Task: estimate the optB88-vdW//rev-vdW-DF2 result for the reaction Al(CH3CH(CH2)CH3)3(g) + 1/4 [CuCl]4(g) → Cu(s) + Al(CH3CH(CH2)CH3)2Cl(g) + CH3C(CH2)CH3(g) + 1/2 H2(g) (remark: this method missed its lab check, putting depositions too far uphill).
Answer: electronic energy of reaction -0.60 eV, Gibbs free energy change at 200 °C for gaseous reactants and products each at 1 bar -1.62 eV, Gibbs free energy change at 300 °C for gaseous reactants and products each at 1 bar -1.80 eV and Gibbs free energy change at 400 °C for gaseous reactants and products each at 1 bar -1.99 eV

Task: estimate the rev-vdW-DF2 result for the reaction Al(CH3CH(CH2)CH3)2* + ZrCpCl3* → Al(CH3CH(CH2)CH3)2Cl* + ZrCpCl2* on Al-terminated D023-ZrAl3(110) (remark: this method missed its lab check; only an estimate, as no saddle converged).
Answer: Ea relative to separately adsorbed reactants 0.31 eV

Task: estimate the transition-state theory on ωB97M-V//r2SCAN+rVV10 result for the ligand transfer F* + SiCl2(CH3)2 → Cl* + SiFCl(CH3)2, which hands Cl to a top Hf atom (originally bonded to 6 F) on amorphous HfOF2 (1.39 nm² cell) (remark: r2SCAN+rVV10 missed its lab check on barriers; one site of one small amorphous model; the barrier may be largely the molecule's release from another site).
Answer: base-10 logarithm of the forward rate per unoccupied site in s⁻¹, from the gas at 1 Torr, 150 °C -2.1, base-10 logarithm of the forward rate per unoccupied site in s⁻¹, from the gas at 1 Torr, 250 °C -1.7, base-10 logarithm of the forward rate per unoccupied site in s⁻¹, from the gas at 1 Torr, 350 °C -1.4, base-10 logarithm of the forward rate constant in s⁻¹ at 150 °C, with the adsorbed state as the initial state 0.1, base-10 logarithm of the forward rate constant in s⁻¹ at 250 °C, with the adsorbed state as the initial state 2.3 and base-10 logarithm of the forward rate constant in s⁻¹ at 350 °C, with the adsorbed state as the initial state 3.8

Task: estimate the optB88-vdW result for tungsten(IV) selenide (WSe2) in P6_3/mmc, No. 194 (2H, tensile loading ∥ [10-10], uniaxial stress state).
Answer: Cauchy stress at 30% tensile strain 21.6 GPa and Cauchy stress at 32.5% tensile strain 20.5 GPa

Q: What does ωB97M-V//r2SCAN+rVV10 give for Zr(NEtMe)4 adsorbed on bare rutile TiO2(110) (not dissociated, surface concentration 0.65E14 cm-2) (remark: not checked against measurements; partly dissociated, with a bond stretched by over 18%; depends on the slab's thickness; at best metastable, as a reacted form is lower in r2SCAN+rVV10; a bond of the surface opens)?
A: The E_slab+ads − E_slab − E_ads,free is -2.00 eV.

Q: What does r²SCAN give for K migration by the vacancy mechanism in Os in P63/mmc (on Os's site, paired with a vacancy of Os)?
A: The net atomic charge of K from Bader analysis, lowest-energy state is 0.50 e, the m_K, lowest-energy state is 0 Bohr magnetons, the ground-state relaxation volume is 2.8 Å3 and the nearest potassium-osmium separation in the lowest-energy state is 2.53 Å.

Q: What does r²SCAN give for copper at the aluminum position in ordered In0.5Al0.5P in P-4m2, No. 115 (remark: the spin is unsure)?
A: The unpaired electron count at charge +1 is 3, the unpaired electron count at charge 0 is 2, the unpaired electron count at charge -1 is 1, the unpaired electron count at charge -2 is 0.0, the Cu local moment for q = +1 (PAW sphere) is 0.43 Bohr magnetons and the Cu local moment for q = 0 (PAW sphere) is 0.37 Bohr magnetons.

Task: estimate the r2SCAN+rVV10 result for the etch step (*Si)2(*SiH)Si(OH) + HBr(g) → (*Si)2(*SiH)SiBr + H2O(g) (HBr replacing OH) on Si(100)-(2×1), with one OH and one H on each dimer, and every OH on the same side of the row (1.18 nm² cell) (remark: the saddle covers only a later part of the step; the surface is metastable, as it has a lower form).
Answer: ZPVE correction to the activation barrier from the adsorbed state 0.07 eV

Task: estimate the harmonic transition-state theory on r2SCAN+rVV10//rev-vdW-DF2 result for the reaction AlH(CH3)2* → AlH(CH3)* + CH3* on Al-terminated γ-TiAl(110) precovered with 7.3 I per nm² (simulation cell of 1.37 nm² in the surface plane) (remark: the same calculation in rev-vdW-DF2 missed its lab check on clean surfaces' barriers; the layer has a lower arrangement that the search missed; the barrier may be too high, as the path starts above the reactants' lowest state; the surface itself rearranges; counts from the reactant's rearranged layer; the top may be too high, as its layer is in a higher form than the reactant's; the search may have missed a lower arrangement of the layer; may include a further rebuilding of the surface; any barrier to entering the layer is left out; no saddle was found on the path; the slab's lower magnetic state isn't used).
Answer: log10 of the reactive sticking coefficient at 300 °C, neglecting site blocking by the layer -4.2

Q: What does harmonic transition-state theory on RPBE//rev-vdW-DF2 give for the reaction CH3CH2I* → CH2CH2I* + H* on Mo(110) precovered with 2.3 acac per nm² (1.75 nm² cell, acac: acetylacetonate) (remark: the layer has a lower arrangement that the search missed; the path may rise further; any barrier to entering the layer is left out; only an estimate, as no saddle converged; may be too fast, as any rise to the separated fragments isn't counted; a reactant or product has no intact minimum; further bonds break past the saddle)?
A: The log10 of the reactive sticking coefficient at 300 °C, neglecting site blocking by the layer is -13.7.

Task: estimate the optB86b-vdW on r2SCAN geometries result for magnesium diffusion by exchange with a vacancy in zirconium(III) nitride (ZrN) in Fm-3m, No. 225 (Zr-substitutional, in a pair with V_Zr, rich limits at Δμi = 0 or zero vacancy formation energy, whichever is reached first, without other compounds) (remark: the same calculation in r2SCAN missed its lab check; diffusion in real samples may be far faster).
Answer: Q with thermal equilibrium vacancies (Zr-rich limit) 6.95 eV and Q with thermal equilibrium vacancies (N-rich limit) 4.13 eV

Q: What does RPBE//rev-vdW-DF2 give for CH3O on CH2CHCH2-precovered Ir(111) (2.9 CH2CHCH2/nm²) (simulation cell of 1.03 nm² in the surface plane) (remark: the same calculation in rev-vdW-DF2 missed its lab check on clean surfaces)?
A: The reaction energy to form it from the gases CH4, H2O and H2 is 2.23 eV and the weakening of adsorption relative to the clean surface (positive if weaker) is 0.24 eV.

Q: What does optB88-vdW//rev-vdW-DF2 give for cyclo[C(CHCH3)CHCHCHCH] adsorbed on Ru/Si-terminated CsCl-type RuSi(110) precovered with 12.3 Si per nm² (simulation cell of 0.97 nm² in the surface plane) (remark: the same calculation in rev-vdW-DF2 missed its lab check on clean surfaces)?
A: The chemisorption or physisorption energy (negative if bound) is -1.60 eV.

Q: What does rev-vdW-DF2 give for the band of the Si-Si stretch of SiH3 bonded to Si (mixed with the motion of the slab's own bonds; one mode per cell) at the reacting site after the step SiH4(g) → SiH3* + H* (at the two atoms of one dimer (bare Si and bare Si)) on clean Si0.5Ge0.5(001)(2×1) (lateral cell size 2.5 nm²) (remark: not checked against measurements; the product may have lower forms)?
A: The out-of-plane IR intensity per cell is 0.3 km/mol.

Q: What does PBEsol ΔSCF on HSE06 geometries give for a Si atom (bonded to 1 H at 1.71 Å and 3 C at 1.83 to 1.85 Å; bonded to the added H; 0.9 Å into the 4H-SiC from the interface at the Si face (0001) of 4H-SiC) at an O vacancy with added H (charge +1; 0.8 Å into the amorphous SiO2 from the interface at the Si face (0001) of 4H-SiC) in a stack of nitrided SiO2/4H-SiC (polar faces) (remark: atoms' shifts narrowly missed their lab check; one small model of the interface; a lower structure may be missing; the frozen core made Si's shifts 12% too large in test molecules)?
A: The Si 2p core-level shift relative to the same atom in the defect-free structure is 0.74 eV, the initial-state component of the Si 2p CLS vs. the same atom in the defect-free cell is 1.04 eV and the final-state relaxation contribution to the Si 2p BE shift vs. the same atom with no defect is -0.30 eV.

Task: estimate the DD-r2SCAN result for selenium at the oxygen position in bixbyite diindium trioxide in Ia-3, No. 206 (total magnetization (μB): 0 for q = +2, 1 for q = +1) (remark: one charge is never the lowest (negative U); from an extrapolated curve; such barriers missed their lab check, and real ones can be far lower).
Answer: ΔEb for electron capture, q = +2 (classical, from potential energy curves along the configuration coordinate) 0.06 eV and electron capture barrier from Marcus theory (initial charge state +2) 0.06 eV

Task: estimate the LAK on r2SCAN geometries result for a Ga atom (neighbours O at 1.84, 1.84 and 1.87 Å; H at 1.60 Å; nearest metal Zn at 2.97 Å; 1.6 Å from the defect) at an O vacancy holding one H (charge +1; as H on metal; the missing O was bonded to 3 Ga; nearest metals Ga at 1.9 Å, Ga at 2.0 Å, Ga at 2.3 Å, Ga at 3.4 Å and Ga at 3.4 Å) in a-Ga-Zn-O (cation ratio Ga:Zn = 5:1) (remark: such values missed their lab check; a learned potential made the glass).
Answer: ⁷¹Ga QCC (C_Q) 22.3 MHz and electric-field-gradient (EFG) asymmetry η 0.57

Task: estimate the detailed balance with unit sticking on rev-vdW-DF2 result for adsorbed C6H6 on the Mo–Si-terminated t-MoSi2(110) surface (t = tetragonal) (remark: this method missed its lab check on binding energies).
Answer: log10 of the rate constant for desorption in s⁻¹ at 200 °C 7.8, log10 of the rate constant for desorption in s⁻¹ at 300 °C 9.1 and log10 of the rate constant for desorption in s⁻¹ at 400 °C 9.9

Q: What does r²SCAN give for MgZnO2 (Pmc21) with F on 1.56% of the O sites (6.6×10²⁰ cm⁻³) (ordered alloy, periodic array of neutral dopants, site beside 2 Mg and 2 Zn, at the undoped r2SCAN lattice, a competing form, moved to the site beside 2 Mg and 2 Zn, site symmetry m) (remark: not checked against measurements)?
A: The energy relative to the preferred form with site symmetry m is 0.03 eV, the mean nearest-neighbour distance of fluorine is 2.154 Å, the shortest nearest-neighbour bond length at the fluorine atom is 1.992 Å, the largest distance from F to a nearest neighbor is 2.358 Å and the F off-center displacement is 0.09 Å.

Q: What does r2SCAN molecular dynamics give for one impact of a neutral 25 eV Ne atom on monoclinic HfO2(-111) after fluorination to a coverage of 18.3 F/nm² (normal incidence, aimed 0.1 Å from the highest Hf atom, on a line passing 0.54 Å from an F 1.8 Å above the top and 0.10 Å from an Hf at the top, slab at 0 K, depths below the host's highest atom, negative above it) (remark: one trajectory, not a mean)?
A: The change in potential energy ΔU at t = 33.5 fs is 9.17 eV, the change in potential energy ΔU at t = 43 fs is 7.26 eV, the change in potential energy ΔU at t = 62.9 fs is 10.47 eV, the change in potential energy ΔU at t = 92.2 fs is 11.73 eV, the change in potential energy ΔU at t = 121.9 fs is 11.18 eV and the change in potential energy ΔU at t = 141.5 fs is 11.61 eV.

Q: What does B3LYP-D4/C-PCM give for the third transition state in the aqueous cleavage of the Ga-O bond of Ga(OH)2(H2O)-OSi(OH)3 (a cluster model of a silicate of Ga) by H3PO4 (3 further explicit waters, etchant at 1 mol/L, a path on which the metal first binds the new group; at this point: H transfer)?
A: The Ga–O_LG distance (LG: leaving group) is 2.000 Å and the abs(ν_imag) is 699 cm-1.

Task: estimate the ωB97M-V//ωB97X-D3(BJ) result for the gas-phase oxidative addition Rh(acac) + H2S → RhH(acac)(SH) (acac: acetylacetonate) (remark: this method missed its lab check on transition metals' reaction enthalpies; a ground state's spin is unsure).
Answer: 298 K reaction enthalpy -129.1 kJ/mol, reaction free energy ΔG at 100 °C and 1 bar -68.1 kJ/mol, reaction free energy ΔG at 200 °C and 1 bar -51.4 kJ/mol, reaction free energy ΔG at 300 °C and 1 bar -34.9 kJ/mol and reaction free energy ΔG at 400 °C and 1 bar -18.5 kJ/mol

Task: estimate the PBE0-D3(BJ)/SMD//B3LYP-D4 result for the In(OH)2(H2O)-AsH2 + H2O2 reaction in water (In–As bond oxidation, cluster model of InAs) (cluster-continuum, 1 added explicit waters, etchant at 1 M, stepwise oxidative path) (remark: this method missed its lab check; includes the metal's uptake of water; the metal may hold too few waters).
Answer: ΔG of the product complex vs. separated reactants (25 °C) -249.6 kJ/mol

Q: What does r²SCAN give for V_O + F near the interface of amorphous Al2O3 on beta-Ga2O3(-201) (1.0 Å into the a-Al2O3 from interface 2) (remark: one site in one model; a lower structure may be missing; not checked against measurements)?
A: The binding energy (positive if bound) relative to a free F atom (Fermi level at the VBM of β-Ga2O3) is 3.56 eV, the binding energy (positive if bound) relative to a free F atom (Fermi level at mid-gap of β-Ga2O3) is 5.07 eV and the binding energy (positive if bound) relative to a free F atom (Fermi level at the CBM of β-Ga2O3) is 6.58 eV.